Computed values

Calculations on Se substituting for Br (3-fold site) in Ba4SbBr5 (C2/m) (1 in 15) with RS-DDH (remark: doubtful) yield a calculated widest gap near the Fermi level of 1.552 eV.
With vdW-DF-cx, we obtain for WIrRh2 (Amm2) a density of states within about 0.4 eV of the Fermi level of 0.677 states/eV per atom.
Calculations on WSTe (F-43m, No. 216) with HSE06 yield a calculated band gap of 0.00 eV.
Calculations on VNbCu2O6 (R3, No. 146) with r2SCAN (remark: doubtful) yield a mean distance from Nb to its 3 nearest neighbours of 1.898 Å.
Calculations on kesterite-type ZnCu2SiS4 with r2SCAN yield a hole mass (harmonic mean over directions) of 1.020 m_e.
Calculations on GdBiSO2 (Cm) with r2SCAN yield a largest spin moment on one atom of 6.750 μB.
With MACE-MPA-0+D3(BJ) (machine-learned potential), we obtain for ZnBeTe2(010) surface (Pna21, No. 33) (8.2 Å film) a surface energy of 0.47 J/m2.
With r2SCAN, we obtain for a neutral H interstitial in InCdGaF6 (P312) (27-atom cell, from the pure elements) a formation energy of 2.31 eV.